DFT results

Crystal  Symmetry  System  Theory  Remark  Result
Ag1 Ni1  #51  spins alternating (010) planes  PBEsol+SOC  doubtful  average DOS within approximately ±0.4 eV of the Fermi level 1.726 states/eV per atom; largest local spin magnetic moment μ_spin 0.001 μB; ΔE relative to the ferromagnetic (FM) start 3.91 meV per Ni atom
Ag1 Al3 Cu2  #164  -  EAM (force field)  without LO-TO splitting  top zone-centre optical mode 272 cm^-1